DFT results

formula  method  remark  dissociation energy D_0 [eV]
the gas-phase dissociation Rh(MeCp)⁻ → Rh + MeCp⁻  ωB97M-V//ωB97X-D3(BJ)  not checked against measurements; a ground state's spin is unsure; an atom's spin-orbit lowering may be too small  2.09